Calculated properties

Task: estimate the LAK on r²SCAN geometries result for an O atom (bonded to 2 In and 2 Zn; 3.21 Å from the defect) at interstitial H (charge -1; as a hydroxyl; nearest metals Zn at 2.4 Å, Zn at 2.4 Å, Zn at 2.7 Å, Zn at 2.8 Å and Zn at 2.9 Å) in non-crystalline In-Zn oxide of metal composition In:Zn = 1:3 (remark: such values missed their lab check; a learned potential made the glass; it may ionize in a larger cell; metals trap two of the electrons, and in HSE06 such forms are almost never as stable as charge +1; includes a lasting rearrangement of the glass).
Answer: ¹⁷O quadrupole coupling C_Q (eQV_zz/h) -1.99 MHz

Q: What does r²SCAN give for an O atom (bonded to 2 In and 2 Zn; 3.07 Å from the defect) at interstitial H (charge +1; as a hydroxyl; nearest metals Ga at 2.2 Å, Zn at 2.4 Å, Zn at 2.6 Å, Ga at 2.9 Å and In at 2.9 Å) in amorphous In-Ga-Zn-O (In:Ga:Zn = 2:1:3) (remark: such values missed their lab check; a learned potential made the glass; the sign means little, as η is near 1)?
A: The ¹⁷O quadrupole coupling C_Q (eQV_zz/h) is -2.41 MHz and the asymmetry parameter of the nuclear quadrupole interaction is 0.95.